r²SCAN+rVV10 predicts that C7H6N4Zn (space group C2/c) has a first-neighbor distance r(C–H) of 1.08 Å, a first-neighbor distance r(C–N) of 1.34 Å, a NN C–C separation of 1.39 Å and a first-neighbor distance r(Zn–N) of 1.96 Å.
r2SCAN gives Sr₂Co₂O₅ (space group Cc) a first-neighbor distance r(Co–O) of 1.79 Å and a first-neighbor distance r(Sr–O) of 2.42 Å.